{"compound": "ordered Hf0.5Ti0.5C", "space_group": "P4/mmm, no. 123", "method": "PBEsol", "density of states N(E) averaged over approximately E_F ± 0.2 eV [states/eV per atom]": 0.148, "VRH shear modulus G [GPa]": 186.4, "polycrystalline Young's modulus (Hill) [GPa]": 449.6, "elastic tensor component C11 [GPa]": 495.0, "elastic tensor component C12 [GPa]": 159.2, "elastic tensor component C13 [GPa]": 108.2}
{"compound": "Zr3Cr3Si5Sn", "space_group": "Immm, no. 71", "method": "PBE", "total magnetic moment per atom [Bohr magnetons per atom]": 0.00}
{"compound": "NaCr2S4", "space_group": "P2/m, no. 10", "method": "PBE", "heat of formation [eV per atom]": -0.79}
{"compound": "8H-ZnS", "system": "(0001) biaxial strain, ε = -2%", "method": "HSE06@PBE", "calculated direct band gap [eV]": 3.453, "measured": "unstrained ZnS (8H, P63mc): band gap 3.83 eV"}
{"compound": "WVS3Se", "space_group": "P3m1, no. 156", "system": "(0001) biaxial strain, ε = +1.6%", "method": "vdW-DF-cx", "calculated electronic band gap [eV]": 0.00}
{"compound": "MgZn2O3", "space_group": "P3m1, no. 156", "system": "external pressure of 4 GPa", "method": "PBEsol", "remark": "without LO-TO splitting", "ω_max(Γ) [1/cm]": 603}
{"compound": "ZnTiWO6", "space_group": "Cm, no. 8", "method": "LDA", "remark": "doubtful", "hole effective mass m_h* harmonically averaged over directions [m0]": 1.837}
{"compound": "ordered Hf0.75Zr0.25O2", "space_group": "Cmmm, no. 65", "system": "external pressure of 10 GPa", "method": "r²SCAN", "calculated direct band gap [eV]": 4.109}
{"compound": "ordered Ga0.75Al0.25N", "space_group": "Amm2, no. 38", "system": "+1% uniaxial strain parallel to [010]", "method": "r²SCAN", "atomic volume [Å3/atom]": 11.2}
{"compound": "In2MnSnTe4", "space_group": "I-42m, no. 121", "method": "PBE", "maximum spin magnetic moment on a single atom [Bohr magnetons]": 3.952}
{"compound": "TiWO5", "space_group": "Amm2, no. 38", "system": "biaxially strained by -3.6% in the (001) plane, cell otherwise fixed", "method": "PBEsol", "average nearest-neighbor distance ⟨d_NN⟩ [Å]": 1.838, "shortest center-to-vertex distance in the O coordination polyhedron [Å]": 1.810, "first-shell O bond distance (max.) [Å]": 2.018}
{"compound": "Na4MgNi3F12", "space_group": "Cmmm, no. 65", "method": "PBE+U", "total magnetic moment per atom [Bohr magnetons per atom]": 0.10}